Relaxed structures from a DFT study of the aqueous equilibrium [Ni(C2H8N2)2(H2O)2]²⁺ + C2H8N2 ⇌ [Ni(C2H8N2)3]²⁺ + 2 H2O; ligand, in any protonation state: ethylenediamine

They can include metastable forms and fragments. Learned potentials proposed many of the starting structures.

A dissolved species (6 C, 24 H, 6 N and 1 Ni atoms, charge +2, triplet), relaxed in B3LYP-D4 in a continuum of water:
37
pbc="F F F"
Ni 0 0 -0.002
N -2.135 -0.234 0.002
C -2.692 0.711 -0.985
C -1.807 0.726 -2.224
N -0.421 1.045 -1.831
H -2.365 -1.195 -0.263
H -2.554 -0.083 0.921
H -3.729 0.46 -1.265
H -2.704 1.712 -0.526
H -1.806 -0.272 -2.691
H -2.206 1.439 -2.964
H -0.324 2.051 -1.673
H 0.228 0.812 -2.585
N 0.203 -0.926 1.925
C -0.192 0.066 2.944
C 0.358 1.432 2.556
N -0.108 1.778 1.2
H 1.173 -1.215 2.073
H -0.361 -1.774 2.013
H 0.157 -0.21 3.953
H -1.292 0.105 2.972
H 0.063 2.185 3.304
H 1.459 1.396 2.538
H -1.073 2.117 1.235
H 0.446 2.544 0.814
N 2.128 0.17 -0.235
C 2.642 -1.154 -0.633
C 1.691 -1.78 -1.645
N 0.333 -1.833 -1.071
H 2.6 0.5 0.608
H 2.33 0.859 -0.963
H 3.659 -1.098 -1.056
H 2.691 -1.784 0.268
H 2.058 -2.776 -1.942
H 1.653 -1.156 -2.552
H 0.257 -2.619 -0.421
H -0.359 -2.001 -1.803

A dissolved species (6 C, 26 H, 6 N, 1 Ni and 1 O atoms, charge +2, triplet), relaxed in B3LYP-D4 in a continuum of water:
40
pbc="F F F"
Ni 0.056 -0.416 0.151
N -0.687 -2.421 -0.073
C 0.418 -3.347 0.244
C 1.193 -2.811 1.44
N 1.645 -1.437 1.149
H -1.048 -2.601 -1.012
H -1.47 -2.579 0.564
H 1.081 -3.399 -0.633
H 0.059 -4.368 0.452
H 2.033 -3.484 1.679
H 0.535 -2.773 2.322
H 1.952 -0.973 2.005
H 2.456 -1.459 0.527
N -1.706 0.395 -0.737
C -2.769 0.385 0.288
C -2.176 0.806 1.626
N -1.049 -0.089 1.955
H -1.558 1.35 -1.067
H -1.994 -0.142 -1.557
H -3.609 1.046 0.021
H -3.163 -0.64 0.363
H -1.785 1.832 1.553
H -2.955 0.798 2.406
H -1.402 -0.981 2.309
H -0.484 0.307 2.709
N 1.119 1.452 0.42
C 0.869 2.729 -0.287
C 1.491 2.791 -1.676
N 0.887 1.853 -2.635
H 0.984 1.618 1.419
H 2.112 1.222 0.329
H 1.284 3.569 0.293
H -0.219 2.893 -0.347
H 1.413 3.836 -2.027
H 2.566 2.557 -1.601
H 1.353 1.94 -3.541
H 0.998 0.302 -2.152
O 1.069 -0.636 -1.738
H -0.092 2.101 -2.8
H 0.595 -1.226 -2.343

A dissolved species (6 C, 24 H, 6 N and 1 Ni atoms, charge +2, triplet), relaxed in B3LYP-D4 in a continuum of water:
37
pbc="F F F"
Ni -0.001 0 0.001
N 1.819 -0.912 0.686
C 1.464 -1.896 1.726
C 0.202 -2.638 1.307
N -0.874 -1.661 1.047
H 2.482 -0.225 1.051
H 2.293 -1.378 -0.091
H 2.279 -2.613 1.918
H 1.277 -1.348 2.663
H 0.391 -3.192 0.374
H -0.079 -3.372 2.08
H -1.281 -1.344 1.929
H -1.635 -2.097 0.524
N -1.901 0.904 -0.428
C -2.047 2.081 0.45
C -1.52 1.742 1.838
N -0.127 1.269 1.729
H -2.643 0.228 -0.235
H -2.007 1.172 -1.408
H -3.092 2.426 0.517
H -1.453 2.902 0.019
H -1.614 2.617 2.502
H -2.122 0.929 2.274
H 0.505 2.063 1.606
H 0.163 0.804 2.591
N 0.018 -1.059 -1.868
C 0.401 -0.102 -2.923
C 1.509 0.805 -2.402
N 1.056 1.464 -1.162
H 0.691 -1.829 -1.83
H -0.886 -1.484 -2.079
H -0.485 0.504 -3.171
H 0.728 -0.607 -3.847
H 1.8 1.531 -3.179
H 2.399 0.202 -2.161
H 0.437 2.246 -1.386
H 1.85 1.866 -0.66

A dissolved species (6 C, 24 H, 6 N and 1 Ni atoms, charge +2, triplet), relaxed in B3LYP-D4 in a continuum of water:
37
pbc="F F F"
Ni 0.001 -0.001 0
N 0.912 -1.929 -0.254
C 2.097 -1.752 -1.115
C 1.763 -0.776 -2.236
N 1.283 0.491 -1.652
H 1.175 -2.354 0.637
H 0.253 -2.576 -0.693
H 2.909 -1.339 -0.496
H 2.453 -2.706 -1.538
H 0.955 -1.191 -2.859
H 2.642 -0.63 -2.885
H 0.806 1.054 -2.357
H 2.075 1.051 -1.33
N -0.633 2.037 0.236
C 0.439 2.757 0.95
C 0.991 1.868 2.056
N 1.446 0.591 1.473
H -0.835 2.487 -0.659
H -1.501 2.076 0.775
H 1.237 2.984 0.225
H 0.09 3.714 1.372
H 1.797 2.392 2.595
H 0.195 1.646 2.784
H 2.364 0.711 1.04
H 1.567 -0.114 2.202
N -1.358 -0.734 1.493
C -2.452 -1.437 0.796
C -2.84 -0.652 -0.45
N -1.647 -0.463 -1.298
H -1.733 0.044 2.041
H -0.9 -1.356 2.162
H -2.085 -2.434 0.505
H -3.333 -1.582 1.442
H -3.654 -1.17 -0.984
H -3.213 0.343 -0.16
H -1.452 -1.317 -1.825
H -1.811 0.268 -1.992

A dissolved species (6 C, 24 H, 6 N and 1 Ni atoms, charge +2, singlet), relaxed in B3LYP-D4 in a continuum of water:
37
pbc="F F F"
Ni 0.13 0.144 -0.318
N -0.201 1.441 -1.74
C 1.058 1.727 -2.473
C 1.83 0.425 -2.543
N 1.866 -0.123 -1.166
H -0.628 2.312 -1.412
H -0.884 1.014 -2.375
H 1.622 2.474 -1.895
H 0.858 2.139 -3.473
H 2.843 0.573 -2.946
H 1.304 -0.299 -3.181
H 2.157 -1.104 -1.177
H 2.57 0.375 -0.612
N -1.559 0.598 0.551
C -1.574 1.828 1.387
C -0.427 1.882 2.385
N -0.397 0.696 3.249
H -2.279 0.689 -0.172
H -1.87 -0.191 1.123
H -2.541 1.885 1.916
H -1.51 2.698 0.719
H -0.524 2.828 2.949
H 0.53 1.932 1.837
H 0.354 0.781 3.936
H -1.265 0.62 3.784
N -0.762 -2.047 -1.367
C -0.1 -2.965 -0.436
C -0.15 -2.419 0.986
N 0.544 -1.114 1.107
H -1.777 -2.105 -1.267
H -0.547 -2.291 -2.333
H -0.542 -3.979 -0.43
H 0.951 -3.079 -0.747
H 0.297 -3.145 1.684
H -1.199 -2.278 1.29
H 1.553 -1.274 1.161
H 0.269 -0.651 1.997

A dissolved species (6 C, 24 H, 6 N and 1 Ni atoms, charge +2, singlet), relaxed in B3LYP-D4 in a continuum of water:
37
pbc="F F F"
Ni -0.329 0.335 0.041
N -0.465 1.975 1.079
C -1.874 2.44 1.093
C -2.419 2.213 -0.303
N -2.089 0.813 -0.67
H 0.132 2.686 0.644
H -0.116 1.856 2.034
H -1.948 3.495 1.395
H -2.423 1.828 1.823
H -3.502 2.4 -0.354
H -1.916 2.878 -1.021
H -2.774 0.174 -0.253
H -2.163 0.684 -1.683
N 2.516 -0.327 -1.987
C 1.695 -1.319 -2.688
C 0.2 -1.089 -2.52
N -0.27 -1.243 -1.112
H 2.377 0.6 -2.398
H 3.506 -0.546 -2.108
H 1.95 -2.318 -2.293
H 1.896 -1.347 -3.775
H -0.327 -1.822 -3.151
H -0.081 -0.086 -2.874
H -1.23 -1.595 -1.135
H 0.261 -1.998 -0.668
N 1.464 -0.002 0.695
C 1.58 -1.12 1.657
C 0.51 -1.045 2.74
N -0.831 -1.13 2.156
H 2.025 -0.176 -0.169
H 1.85 0.844 1.122
H 1.484 -2.066 1.102
H 2.581 -1.116 2.119
H 0.597 -0.08 3.268
H 0.715 -1.836 3.485
H -1.036 -2.088 1.867
H -1.542 -0.873 2.841

A dissolved species with 12 outer waters (6 C, 48 H, 6 N, 1 Ni and 12 O atoms, charge +2, triplet), relaxed in B3LYP-D4 in a continuum of water:
73
pbc="F F F"
Ni 0.738 0.268 0.868
N -1.031 -0.78 1.519
C -2.063 -0.604 0.481
C -1.415 -0.691 -0.893
N -0.337 0.308 -0.978
H -0.811 -1.771 1.63
H -1.373 -0.458 2.425
H -2.875 -1.344 0.568
H -2.508 0.392 0.609
H -0.972 -1.687 -1.035
H -2.176 -0.554 -1.678
H -0.74 1.236 -1.122
H 0.254 0.125 -1.788
N 1.585 0.216 2.848
C 0.912 1.264 3.639
C 0.746 2.51 2.777
N 0.022 2.164 1.542
H 2.59 0.401 2.802
H 1.484 -0.695 3.298
H 1.461 1.509 4.563
H -0.079 0.884 3.932
H 0.235 3.299 3.354
H 1.739 2.897 2.5
H -0.987 2.161 1.714
H 0.178 2.875 0.824
N 2.5 1.169 0.032
C 3.515 0.115 -0.138
C 2.84 -1.149 -0.654
N 1.749 -1.527 0.26
H 2.867 1.932 0.602
H 2.258 1.575 -0.878
H 4.322 0.417 -0.827
H 3.975 -0.085 0.843
H 3.583 -1.956 -0.774
H 2.401 -0.954 -1.644
H 2.134 -1.987 1.088
H 1.139 -2.215 -0.182
O 0.167 -3.777 -2.476
H 0.776 -4.105 -1.767
H -0.704 -3.724 -2.055
O -4.243 0.505 2.947
H -3.546 -0.052 3.329
H -4.692 -0.077 2.313
O -0.087 1.073 -4.26
H -0.991 1.234 -3.898
H 0.109 0.122 -4.105
O -2.61 1.713 -3.302
H -3.158 0.929 -3.15
H -2.534 2.151 -2.416
O -2.036 -4.087 0.74
H -2.667 -3.609 1.301
H -2.001 -3.566 -0.077
O 1.667 2.391 -2.68
H 2.291 2.846 -3.265
H 1.031 1.919 -3.284
O 0.828 -1.534 -3.919
H 1.786 -1.435 -3.819
H 0.592 -2.306 -3.348
O -2.298 3.103 -0.98
H -2.566 2.876 -0.063
H -1.374 3.439 -0.92
O 0.329 3.976 -0.92
H 0.434 4.903 -1.177
H 0.831 3.453 -1.596
O -3.035 2.66 1.692
H -3.494 1.899 2.12
H -3.418 3.452 2.097
O 1.854 -4.771 -0.543
H 1.433 -4.583 0.333
H 2.686 -4.274 -0.534
O 0.489 -4.323 1.808
H -0.428 -4.177 1.473
H 0.721 -3.506 2.274
